CdTiO3 [I4/mcm] by vdW-DF-C09 => electron band mass 0.32 m_0
Sc3InN2 [P6_3/mmc] by PET-OMat-S (machine-learned potential) => compression modulus 108 GPa
Zr2TiS6 [P-31m], P-31m order with 33% unlike pairs by MACE-MPA-0 (machine-learned potential) (remark: doubtful: it includes the strain energy of another functional's geometry) => ΔEf -1.41 eV/atom
Mn7Cr [I4/mmm] by r2SCAN+rVV10 (remark: doubtful) => electronic DOS in a window of about ±0.2 eV centered on the Fermi energy 0.836 states/eV per atom, spin polarization near EF -45.66 %, largest on-site spin moment 4.030 μ_B
Rh2CuAl4 [I4/mmm] by PBEsol => electronic DOS in a window of about ±0.2 eV centered on the Fermi energy 0.386 states/eV per atom
Mn2Ir4GaAl [P4/mmm] by r2SCAN => electronic DOS in a window of about ±0.2 eV centered on the Fermi energy 0.559 states/eV per atom, spin polarization near EF 86.98 %, largest on-site spin moment 3.785 μ_B, mL (most magnetic element) 0.075 μ_B
Ga2AlB2P5 [R3m], +1% uniaxial strain along [0001] by PBEsol => computed minimum direct band gap 0.767 eV
Cu6S5Se [C222] by PET-OMat-S (machine-learned potential) => compression modulus 84 GPa
Co2Pt2Ni3 [C2/m], [010] axis strained uniaxially by +2.4% by PBEsol+SOC => magnetic moment 0.88 μB/atom
cinnabar-type mercury(II) selenide, at 2 GPa by PET-MAD-S 1.6+D3(BJ) (machine-learned potential) => lowest ω_opt(Γ) (< 0 if imaginary) 34.30 cm⁻¹
HfTa2Pt2S10 [C2/m], +3% biaxial strain in the (001) plane by rev-vdW-DF2 => atomic volume 20.5 Å³/atom
RbCuC2 [P4_2/mmc] by r2SCAN+rVV10 (remark: doubtful) => direction-averaged hole mass mh (harmonic mean) 1.055 m_0
In5GaAlN7 [R3m], [0001] axis strained uniaxially by -0.5% by r2SCAN => computed minimum direct band gap 1.109 eV
C6H9TlF3NO [P2_1/c] by optPBE-vdW => ΔEf -0.57 eV/atom
UAsSe [I4/mmm] by PBEsol => electronic DOS in a window of about ±0.2 eV centered on the Fermi energy 1.923 states/eV per atom, spin polarization near EF 79.91 %, G_Hill 53.66 GPa, Young's modulus (Voigt–Reuss–Hill average) 135.8 GPa, C11 165.3 GPa, C12 94.24 GPa
BaAgCu2 [R-3m] by HSE06 => C13 16.99 GPa, C33 64.32 GPa, C44 10.74 GPa, Poisson's ratio from the Hill-averaged bulk and shear moduli 0.338, aggregate compressional wave velocity VP 3.164 km/s, polycrystalline shear wave velocity 1.567 km/s
Y2CoAgO6 [R-3] by r2SCAN => atomic volume 11.7 Å³/atom
SrCd2Cl6 [C2/m] by r2SCAN => ΔEf -1.79 eV/atom
KAg2TlSe2 [P-3m1] by HSE06 => computed minimum direct band gap 0.901 eV, direction-averaged hole mass mh (harmonic mean) 0.580 m_0
Ba2SrWSe6 [C2/m] by HSE06 => mean radius of the first coordination shell around the selenium site 2.506 Å
Cu12In3Sn [P4/mmm] by PBEsol => atomic volume 13.6 Å³/atom
SrGaBO4 [Pnma] by MACE-MPA-0 (machine-learned potential) (remark: without LO-TO splitting) => maximum zone-center phonon frequency (no LO-TO splitting) 1221 cm⁻¹
HfZr2TiO8 [I4/mmm] by LAK (remark: doubtful: it includes the strain energy of another functional's geometry) => ΔEf -3.58 eV/atom
Cu2C3S3 [P-1] by HSE06 (remark: doubtful: it includes the strain energy of another functional's geometry) => ΔEf 0.02 eV/atom
TaPd5Si [P4/mmm] by r2SCAN => atomic volume 15.2 Å³/atom
SnTiVN4 [Cmc2_1] by PET-OMat-S (machine-learned potential) => ΔEf -0.54 eV/atom
CuNb [Pm-3m], on the lattice of CuZr by r2SCAN => computed E_gap 0.00 eV
Sn3Si6C [Imm2], (001) biaxial strain, ε = +0.5% by PET-OMAD-S (machine-learned potential) => atomic volume 21.6 Å³/atom
Pb3Mg3SSe5 [P3m1] by PBEsol => direction-averaged hole mass mh (harmonic mean) 0.243 m_0
Ba2CaAs2 [Ibam] by HSE06 => computed E_gap 1.19 eV
Ni8CuRhAl10 [I4/mmm], (001) biaxial strain, ε = +1.5% by r2SCAN => atomic volume 12.1 Å³/atom
WMn2Zn [P4/mmm] by r2SCAN-L => electronic DOS in a window of about ±0.2 eV centered on the Fermi energy 0.765 states/eV per atom, mean magnitude of the group velocity on the Fermi surface 2.412 10⁵ m/s, spin polarization near EF -9.12 %, largest on-site spin moment 2.150 μ_B